| crystal | system | theory | remark | quadrupole coupling C_Q of ¹⁷O [MHz] |
|---|---|---|---|---|
| amorphous InGaO_x (In/Ga = 1/2) | O atom (bonded to 1 In and 2 Ga; 3.13 Å from the defect) at an O vacancy (charge 0; the missing O was bonded to 1 In and 2 Ga; nearest metals Ga at 1.4 Å, Ga at 2.0 Å, In at 2.1 Å, Ga at 3.4 Å and Ga at 3.4 Å) | LAK on r²SCAN geometries | such values missed their lab check; a learned potential made the glass | 5.44 |
| amorphous multicomponent oxide with In, Ga and Zn cations in a mole ratio of 3:1:2 | O atom (bonded to 3 In and 1 Zn; 2.68 Å from the defect) at an O vacancy holding one H (charge +1; as H on metal; the missing O was bonded to 2 In and 2 Zn; nearest metals Zn at 1.8 Å, In at 2.1 Å, In at 2.5 Å, Zn at 2.6 Å and In at 3.1 Å) | LAK on r²SCAN geometries | such values missed their lab check; a learned potential made the glass | -2.37 |